| Crystal | Case | Theory | Remark | Proportion of sites with equilibrium charge state +1 [%] | Proportion of sites with equilibrium charge state -1 [%] |
|---|---|---|---|---|---|
| interstitial H in non-crystalline Ga2O3 | EF = EC, 32 sampled sites capable of trapping electrons | HSE06 hybrid DFT | a learned potential made the glass | 62 | 38 |